Nb2V3Mo2 in R-3m was studied in GGA-PBEsol (remark: without LO-TO splitting), where its highest-frequency Γ mode without LO–TO splitting equals 267 1/cm.
Within PET-OMAD-S (machine-learned potential), Pd2AuTe6 in P-31m (+2.4% biaxial strain in the (0001) plane) is found to have an average volume per atom of 25 Å³/atom.
Within r²SCAN, monoclinic NbW4Mo2 intermetallic in Cm (+3% biaxial strain in the (001) plane) is found to have a maximum first-shell W–neighbour separation r_max of 3.305 angstrom and a perpendicular strain ε⊥ along the (001) normal of -2.343 %.
Within mBJ, Rb3NbO4 in I-42m is found to have a calculated minimum direct band gap of 6.208 eV.